{"formula": "a-InGaZnO4 at a low density of 5.53 g/cm³", "case": "O atom (bonded to 1 In and 3 Zn; 3.90 Å from the defect) at an O vacancy (charge 0; the missing O was bonded to 1 Ga and 3 Zn; nearest metals Zn at 1.7 Å, Ga at 1.8 Å, Zn at 2.2 Å, Zn at 3.3 Å and Zn at 3.5 Å)", "xc": "DFT (r2SCAN)", "remark": "such values missed their lab check; a learned potential made the glass; the sign means little, as η is near 1", "¹⁷O C_Q [MHz]": -3.42, "EFG asymmetry parameter η": 0.97}
{"formula": "amorphous In-Ga-Zn-O (In:Ga:Zn = 3:1:1)", "case": "O atom (bonded to 1 In, 1 Ga and 1 Zn; 2.92 Å from the defect) at an O vacancy (charge +2; the missing O was bonded to 2 In and 2 Zn; nearest metals Zn at 2.2 Å, Zn at 2.7 Å, In at 2.9 Å, Ga at 3.1 Å and Ga at 3.1 Å)", "xc": "DFT (r2SCAN)", "remark": "such values missed their lab check; a learned potential made the glass", "¹⁷O C_Q [MHz]": 5.94, "EFG asymmetry parameter η": 0.48}
{"formula": "amorphous In-Ga-Zn-O (In:Ga:Zn = 3:1:2)", "case": "O atom (bonded to 1 In, 1 Ga and 1 Zn; 3.53 Å from the defect) at an O vacancy (charge +2; the missing O was bonded to 2 In and 1 Ga; nearest metals In at 2.2 Å, In at 2.5 Å, Ga at 3.0 Å, Ga at 3.1 Å and In at 3.3 Å)", "xc": "LAK on r2SCAN geometries", "remark": "such values missed their lab check; a learned potential made the glass; includes a lasting rearrangement of the glass", "¹⁷O C_Q [MHz]": 3.95}